DFT results

1. AuCu2PSe4 in I-42m, #121: vdW-DF-cx cell volume per atom 21.9 A^3/atom
2. SrLaPd2P2 in P-3m1: DFT-HSE06 bulk modulus B 91 GPa
3. VCoSi in P-62m: DFT-r2SCAN theoretical density 6.416 g/cc, average nearest-neighbor distance 2.345 Å, unit-cell edge length a 5.901 Å, c-axis lattice parameter 3.552 Å, mean V-site bond distance (CN = 15) 2.748 Å
4. SrCa2Se3 in Immm: evGW0@r2SCAN calculated electronic band gap 3.84 eV
5. delafossite PdCoO2: DFT-r2SCAN density of states N(E) averaged over approximately EF ± 0.2 eV 0.133 states/eV per atom, Hill shear modulus 94.64 GPa, Young's modulus (Voigt–Reuss–Hill average) 249.8 GPa, elastic stiffness constant C11 343.4 GPa, elastic stiffness constant C12 138.5 GPa, elastic stiffness constant C13 142.8 GPa
6. CsTlAg2Br3Cl in P1, #1: r2SCAN+SOC cell volume per atom 34.9 A^3/atom
7. B3Al2P4As in R3m, #160: r2SCAN+D4 cell volume per atom 15.2 A^3/atom
8. ScInGaN3 in P3m1: DFT-PBEsol ΔHf -0.68 eV/atom
9. MgAgAs-type ScAuSn, [001] axis strained uniaxially by -2%: DFT-HSE06 calculated minimum direct band gap 1.655 eV
10. Sr2Li2HfSe5 in C2/m, #12, (001) biaxial strain, ε = -1%: BEEF-vdW average in-plane stress (tensile positive) -0.918 GPa
11. MgTiCuZn in F-43m, #216, at a pressure of 15 GPa: OFR2 cell volume per atom 13.2 A^3/atom
12. LaYFe2Ge2Si4 in Amm2, #38, lattice fixed to that of LaYRu2Ge2Si4: DFT-r2SCAN density of states N(E) averaged over approximately EF ± 0.2 eV 0.444 states/eV per atom